Computed values

## ordered Sc₀.₁₂₅Al₀.₈₇₅N [No. 8], As at an interstitial site, alloy with an ordered atomic arrangement
HSE06 results
remark: a lower state may be missing; this method missed its lab check on levels
zero phonon line (electron capture at charge +1): 3.15 eV
relaxation energy (electron capture at charge +1): 0.71 eV
mean phonon energy (electron capture at charge +1): 83 meV
lower bound on the Huang Rhys factor (electron capture at charge +1): 8.5
classical barrier to nonradiative capture (electron capture at charge +1): 2.11 eV
emission peak if radiative (electron capture at charge +1): 2.45 eV

## HfO₂/SiO₂/(110) Si heterostructure, added O atom (bonded to 3 Hf at 2.02 to 2.24 Å; 0.8 Å into the amorphous HfO2 from the SiO2/HfO2 interface nearest the channel's lower face) at interstitial O (charge -2; 0.8 Å into the amorphous HfO2 from the SiO2/HfO2 interface nearest the channel's lower face) in a stack
r2SCAN ΔSCF on HSE06 geometries results
remark: atoms' shifts narrowly missed their lab check; one small model of the interface; includes a wider rearrangement of the stack; includes this model's interface dipole
core-level O 1s binding-energy shift (relative to the mean line inside the amorphous SiO2 on the channel's upper face without the defect): -2.27 eV

## rock-salt MgO, N at the O position
HSE06 results
distance from the N atom to its nearest neighbour, O (charge +3): 1.28 Å
displacement of the N atom from the lattice site (charge +3): 1.06 Å
distance from the N atom to its nearest neighbour, Mg (charge +1): 2.20 Å
displacement of the N atom from the lattice site (charge +1): 0.00 Å
distance from the N atom to its nearest neighbour, Mg (charge 0): 2.13 Å
displacement of the N atom from the lattice site (charge 0): 0.00 Å

## isolated Mo atom on Ru(0001) precovered with 1/4 monolayer of O
r2SCAN+rVV10 results
remark: not checked against measurements; the adatom is metastable, as it's lower once it enters or rearranges the surface; it may sink or react before it hops; the slab's magnetism may be an artefact; the added element's arrangement is assumed
hopping diffusion barrier in the easiest direction: 1.250 eV